First-principles data

| Crystal | Symmetry | Case | Functional | Remark | Result |
|---|---|---|---|---|---|
| cubic Au | No. 225 | freestanding nanowire (growth direction [110], diameter 0.55 nm), 4 atoms per repeat, 300 K, current along the wire | PBEsol on rescaled r2SCAN geometries | not checked against measurements | ballistic conductance 3.00 G₀; ballistic conductance per cross-sectional area 0.986 ×10¹⁵ S/m²; ratio to the bulk's ballistic conductance per area 1.07; ratio to the bulk's conductivity (at the same constant relaxation time) 1.03 |
| Al3Ti | I4/mmm | free-standing 0.46 nm diameter [100] nanowire, D022 structure, 4 atoms per repeat, as Al3Ti, 300 K, current along the wire | PBEsol on rescaled r2SCAN geometries | not checked against measurements; functionals differ widely on its moments; very sensitive to the Fermi level | ballistic conductance (Fermi level shifted by -0.2 eV) 3.53 G₀; ballistic conductance (Fermi level shifted by -0.1 eV) 3.60 G₀; ballistic conductance (Fermi level shifted by +0.1 eV) 0.991 G₀; ballistic conductance (Fermi level shifted by +0.2 eV) 1.36 G₀ |
| tetragonal TiAl | No. 123 | freestanding nanowire (growth direction [001], diameter 0.78 nm), indices of the four-atom cell, 12 atoms per repeat, as Al6Ti6, 300 K, current along the wire | PBEsol on rescaled r2SCAN geometries | not checked against measurements; very sensitive to the Fermi level | ballistic conductance 2.84 G₀; ballistic conductance per cross-sectional area 0.470 ×10¹⁵ S/m²; ratio to the bulk's ballistic conductance per area 0.634; ratio to the bulk's conductivity (at the same constant relaxation time) 0.387; share of the ballistic conductance in the better-conducting spin channel 50 % |
| TiSi2 | Fddd | free-standing 0.95 nm diameter [100] nanowire, with a the shortest axis and c the longest, 24 atoms per repeat, as Ti8Si16, 300 K, current along the wire | PBEsol on rescaled r2SCAN geometries | not checked against measurements; partly reconstructed from the ideal cut; functionals differ widely on its moments; its moments gain little, and may vanish with more k-points | ballistic conductance 3.08 G₀; ballistic conductance per cross-sectional area 0.343 ×10¹⁵ S/m²; ratio to the bulk's ballistic conductance per area 0.510; ratio to the bulk's conductivity (at the same constant relaxation time) 0.142 |
| orthorhombic TiSi | No. 62 | freestanding nanowire (growth direction [100], diameter 0.59 nm), 12 atoms per repeat, as Ti6Si6, 300 K, current along the wire | PBEsol on rescaled r2SCAN geometries | not checked against measurements; partly reconstructed from the ideal cut | ballistic conductance (Fermi level shifted by -0.2 eV) 0.713 G₀; ballistic conductance (Fermi level shifted by -0.1 eV) 0.861 G₀; ballistic conductance (Fermi level shifted by +0.1 eV) 0.481 G₀; ballistic conductance (Fermi level shifted by +0.2 eV) 0.556 G₀ |
| Ta | Im-3m | free-standing 0.83 nm diameter [110] nanowire, 14 atoms per repeat, 300 K, current along the wire | PBEsol + non-self-consistent spin-orbit coupling on rescaled r2SCAN geometries | not checked against measurements; functionals differ widely on its moments | ballistic conductance (Fermi level shifted by -0.2 eV) 4.58 G₀; ballistic conductance (Fermi level shifted by -0.1 eV) 5.00 G₀; ballistic conductance (Fermi level shifted by +0.1 eV) 4.47 G₀; ballistic conductance (Fermi level shifted by +0.2 eV) 4.41 G₀ |
| tetragonal TaP | No. 109 | freestanding nanowire (growth direction [110], diameter 0.65 nm), 10 atoms per repeat, as Ta5P5, 300 K, current along the wire | PBEsol on rescaled r2SCAN geometries | not checked against measurements; partly reconstructed from the ideal cut | ballistic conductance (Fermi level shifted by -0.2 eV) 3.94 G₀; ballistic conductance (Fermi level shifted by -0.1 eV) 3.96 G₀; ballistic conductance (Fermi level shifted by +0.1 eV) 2.96 G₀; ballistic conductance (Fermi level shifted by +0.2 eV) 2.30 G₀ |
| hexagonal Os | No. 194 | freestanding nanowire (growth direction [10-10], diameter 1.16 nm), 36 atoms per repeat, 300 K, current along the wire | RPBE on rescaled r2SCAN geometries | not checked against measurements; functionals differ widely on its moments | ballistic conductance 8.77 G₀; ballistic conductance per cross-sectional area 0.627 ×10¹⁵ S/m²; ratio to the bulk's ballistic conductance per area 0.561; ratio to the bulk's conductivity (at the same constant relaxation time) 0.156; share of the ballistic conductance in the majority spin channel 53 % |
| MoSi2 | I4/mmm | free-standing 0.63 nm diameter [001] nanowire, 18 atoms per repeat, as Mo6Si12, 300 K, current along the wire | PBEsol on rescaled r2SCAN geometries | not checked against measurements | ballistic conductance (Fermi level shifted by -0.2 eV) 3.60 G₀; ballistic conductance (Fermi level shifted by -0.1 eV) 4.40 G₀; ballistic conductance (Fermi level shifted by +0.1 eV) 3.00 G₀; ballistic conductance (Fermi level shifted by +0.2 eV) 3.31 G₀ |
| Al3Sc | Pm-3m | free-standing 0.95 nm diameter [110] nanowire, 24 atoms per repeat, as Al18Sc6, 300 K, current along the wire | DFT (r2SCAN) | not checked against measurements | ballistic conductance 5.10 G₀; ballistic conductance per cross-sectional area 0.558 ×10¹⁵ S/m²; ratio to the bulk's ballistic conductance per area 0.976; ratio to the bulk's conductivity (at the same constant relaxation time) 0.609 |
| cubic CoSi₂ | No. 225 | freestanding nanowire (growth direction [110], diameter 0.46 nm), 5 atoms per repeat, as Co2Si3, 300 K, current along the wire | DFT (r2SCAN) | not checked against measurements; magnetic here, unlike the bulk, perhaps spuriously; functionals differ widely on its moments; a lower magnetic state may have been missed | ballistic conductance (Fermi level shifted by -0.2 eV) 3.45 G₀; ballistic conductance (Fermi level shifted by -0.1 eV) 3.48 G₀; ballistic conductance (Fermi level shifted by +0.1 eV) 2.96 G₀; ballistic conductance (Fermi level shifted by +0.2 eV) 3.01 G₀ |
| cubic Pt | No. 225 | freestanding nanowire (growth direction [100], diameter 1.48 nm), 45 atoms per repeat, 300 K, current along the wire | RPBE on rescaled PBEsol geometries | not checked against measurements; the k-mesh may miscount a channel | ballistic conductance 21.9 G₀; ballistic conductance per cross-sectional area 0.948 ×10¹⁵ S/m²; ratio to the bulk's ballistic conductance per area 0.461; ratio to the bulk's conductivity (at the same constant relaxation time) 0.198 |